According to PBE0-D3(BJ)//ωB97X-D3(BJ), the gas-phase reaction HCl + SiF(OSiH3)3 → HF + SiCl(OSiH3)3 (second reactant: a molecular model of a fluoride; surface modeled: silica) (remark: not checked against measurements) has a molar reaction enthalpy ΔrH at T = 298 K of 46.4 kJ/mol.
At the ωB97M-V//ωB97X-D3(BJ) level, gaseous SeHPh (name: hydrido(phenyl)selenium) shows a cation relaxation energy (E_relaxed − E_neutral geometry) of -0.10 eV.
At the RPBE//rev-vdW-DF2 level, the reaction TiH(N(CH3)2)2Cl* + H* → Ti(N(CH3)2)2Cl* + H2* on Al-terminated Al3Ti(110) (remark: the saddle is only one stage's, and another may be higher; DFT didn't follow the whole path) shows an activation barrier from reactants adsorbed at infinite separation of 0.76 eV.
According to PBEsol on HSE06 geometries, a vacancy of N in Si2N2O (Cmc21) (charge +2, spin 1/2, about C1 symmetry, nucleus: Si with 1 O at 1.59 Å and 2 N at 1.69 to 1.70 Å, with the most spin) (remark: this charge is never the stable one) has a Voronoi spin population of the atom of 0.329 electrons.
At the scalar-relativistic LDA level, a single gas-phase pair of neutral In and La atoms (lowest-lying state found, measured from the free-atom dissociation limit) (remark: not checked against measurements) shows a pair potential V(r) at r = 1.4 Å of 58.50 eV, a pair potential V(r) at r = 1.5 Å of 40.42 eV, a pair potential V(r) at r = 1.6 Å of 27.59 eV, a pair potential V(r) at r = 1.8 Å of 12.13 eV, a pair potential V(r) at r = 2 Å of 4.549 eV and a pair potential V(r) at r = 2.2 Å of 0.925 eV.
According to ωB97M-V//ωB97X-D3(BJ), the gas-phase dissociative ionization e⁻ + AlCpCl → AlCp + Cl⁺ + 2 e⁻ (remark: not checked against measurements) has an Eth (thermochemical, 0 K) of 15.64 eV.
At the r2SCAN + transition-state theory level, interstitial H in amorphous In-Ga-Zn-O with an In:Ga:Zn atomic ratio of 1:1:2 (remark: a learned potential made the glass; the activation energy is too high, to judge by measurements) shows a standard deviation over samples of Ea for defect diffusion, charge state +1, T from 100 to 400 °C of 0.15 eV.
At the PBEsol level, In grain-boundary diffusion in fcc Cu along the Σ5 (210)[001] symmetric tilt boundary (remark: the same calculation in r2SCAN missed its lab check) shows a migration activation energy Em of interstitial(cy) In parallel to [001] of 1.30 eV and a migration activation energy Em of interstitial(cy) In parallel to [12̄0] of 1.30 eV.
At the transition-state theory on ωB97M-V level, the gas-phase reaction SiH2I2 → SiHI + HI (remark: not checked against measurements; the saddle lies below the separated products) shows a common logarithm of the unimolecular rate coefficient in the high-pressure limit (s⁻¹), 200 °C of -12.8, a common logarithm of the unimolecular rate coefficient in the high-pressure limit (s⁻¹), 300 °C of -8.1 and a common logarithm of the unimolecular rate coefficient in the high-pressure limit (s⁻¹), 400 °C of -4.8.
According to ωB97M-V/C-PCM//B3LYP-D4, the aqueous oxidation of the Si-Si bond of SiH(GeH3)(SiH3)-SiH3 (a cluster model of SiGe) by peracetic acid (3 extra explicit waters, c(etchant) = 1 mol/L, oxidation in one step) (remark: this method missed its lab check) has a Gibbs energy of activation at 25 °C taken as the largest increase from the reactants or any preceding minimum of 127.9 kJ/mol and a log10 of the per-bond transition state theory rate in s⁻¹ at 25 °C in 1 M etchant of -9.6.
At the r2SCAN with HSE06 band edges level, an iron substitutional on zinc in ZnSe (remark: a charge may not be stable; this method missed its lab check) shows a lower limit of the stable charge states of -1 e.
At the r2SCAN on r2SCAN+rVV10 geometries level, a surface O atom (bonded to 2 Ru, and to Ti of the adsorbate; 0.5 Å above the adsorbate-free surface's top heavy atom) beside intact adsorbed TiI4 on Ru(0001)-(2×2) with 0.25 ML of O in hcp sites (coverage 0.99 × 10¹⁴ cm⁻²) (remark: partly dissociated, with a bond stretched by over 18%; at best metastable, as a reacted form is lower; a bond of the surface opens) shows an initial-state Bader charge of O (no core hole) of -0.99 e and a QTAIM charge of O in the presence of the core hole, including the hole's charge of -0.70 e.
According to r2SCAN-D4//PBE0-D3(BJ), the gas-phase reaction NiO → Ni + O (remark: not checked against measurements; a ground state's spin is unsure) has an enthalpy change for the reaction at 298 K of 414.7 kJ/mol.
At the HSE06 on r2SCAN geometries level, an O atom (bonded to 2 In and 1 Zn; 3.48 Å from the defect) at interstitial H (charge +1; as a hydroxyl; nearest metals Zn at 2.4 Å, In at 2.6 Å, In at 2.7 Å, Ga at 2.9 Å and In at 3.4 Å) in low-density amorphous structure of InGaZnO₄ at 5.53 grams per cubic centimetre (remark: such values missed their lab check; a learned potential made the glass; includes a lasting rearrangement of the glass) shows a ¹⁷O quadrupole coupling C_Q (eQV_zz/h) of 5.61 MHz.
At the PBEsol level, monoclinic (P21/c) Hf0.5Zr0.5O2 with B on 12.5% of the cation sites and compensating vacancies on 3.12% of the O sites (stress-free, one quasi-random Hf14Zr14B4O62 cell) (remark: not checked against measurements) shows a mean high-frequency relative permittivity of 4.77.
At the r2SCAN+rVV10 level, SiH3(NMe2) adsorbed on chlorinated rutile TiO2(110), with 2.6 terminal Cl and 2.6 bridging Cl per nm² (coverage 0.87 per nm², intact) (remark: at best metastable, as a reacted form is lower in r2SCAN+rVV10) shows a shortest bond from adsorbate H to surface Ti of 2.02 Å, a largest Δr(Si–H) upon adsorption of 0.051 Å and a largest Δr(Si–N) upon adsorption of -0.027 Å.
At the ωB97M(2)//PBE0-D3(BJ) level, the gas-phase reaction SbBr3 + H2O → SbBr2(OH) + HBr (remark: not checked against measurements; the saddle lies below the separated products; the barrier from the reactants' complex may be much higher) shows an apparent enthalpy barrier of the single step at 298 K, relative to infinitely separated reactants of 49.2 kJ/mol.
According to r2SCAN, the bcc Mo Σ13 (431)[1̄11] symmetric tilt grain boundary containing Mg (solute coverage of one atom per 1.01 nm²) (remark: not checked against measurements) has a surface segregation energy from a substitutional site in bulk Mo, solute left at its as-cleaved site (negative if bound) of -1.33 eV.
At the r2SCAN on HSE06 geometries level, titanium at an interstitial site in beta-Si₃N₄ (P6₃/m) (charge 0, spin 1, about Ci symmetry, nucleus: N with 3 Si at 1.73 to 1.74 Å, 3.29 Å from the atom with the most spin, mean of 2 alike) (remark: this charge is never the stable one; in a test radical the isotropic part was over 25% off the all-electron value) shows an isotropic ¹⁴N hfcc of 3.39 MHz and a ¹⁴N dipolar HFCC A_dip (A∥ = A_iso + 2A_dip) of 0.49 MHz.
At the r2SCAN with spin–orbit coupling + Boltzmann transport with a constant mean free path level, LaPd₃S₄ (Pm3̄n) (r2SCAN-optimized geometry) (remark: not checked against measurements) shows an orbital MR (B ⊥ I, Bλ = 100 T nm, three-axis average) of 2.5 %, an orbital MR (B ⊥ I, Bλ = 1000 T nm, three-axis average) of 69 %, an orbital Δρ/ρ (B ∥ I, three-axis average, Bℓ = 100 T nm) of 1.2 % and an orbital Δρ/ρ (B ∥ I, three-axis average, Bℓ = 1000 T nm) of 16 %.
According to r2SCAN on HSE06 geometries, a nitrogen substitutional on oxygen paired with a silicon substitutional on hafnium in baddeleyite-type HfO₂ (0 charge state, spin-1/2, at the O site with 4 Hf neighbors at an average distance of 2.20 Å, near-C1 symmetry) (remark: this charge is never the stable one) has a total spin population on the Hf atoms of 0.01 electrons, a total spin population on the N atoms of 0.75 electrons, a total spin population on the O atoms of 0.24 electrons and a total spin population on the Si atoms of -0.01 electrons.
At the ωB97M-V//ωB97X-D3(BJ) level, the gas-phase dissociation GaBr3(py)⁺ → GaBr3⁺ + pyridine (py: pyridine) (remark: not checked against measurements) shows a dissociation energy at 0 K of 2.77 eV.
At the r2SCAN on HSE06 geometries level, hydrogen at an interstitial site in monoclinic ZrO₂ (charge 0, spin 1/2, about C1 symmetry, nucleus: Zr with 7 O at 2.13 to 2.26 Å and 1 H at 2.36 Å, with the most spin) (remark: this charge is never the stable one) shows a Voronoi spin population of the atom of 0.318 electrons.
According to scalar-relativistic r2SCAN, an isolated pair of neutral Ni and Ga atoms (lowest electronic state found, the interaction energy over the bare nuclei's repulsion) (remark: not checked against measurements) has an interatomic screening function at 1.2 Å separation of 0.00321, an interatomic screening function at 1.3 Å separation of 0.00204, an interatomic screening function at 1.4 Å separation of 0.00124, an interatomic screening function at 1.5 Å separation of 0.000692, an interatomic screening function at 1.6 Å separation of 0.000317 and an interatomic screening function at 1.8 Å separation of -0.000105.